Computed values

compound  case  method  Wiberg bond order from Cd to the ligand's amine N  Wiberg bond order from Cd to hydroxide  lowest Wiberg bond order from Cd to water  highest Wiberg bond order from Cd to water
[Cd(NH2OH)(OH)(H2O)4]+ in water  octahedral, singlet, ligand bound by 1 amine N, protonated at O on N; ligand, in any protonation state: hydroxylamine  ωB97M-V/SMD//B3LYP-D4 with no outer waters  0.14  0.19  0.08  0.10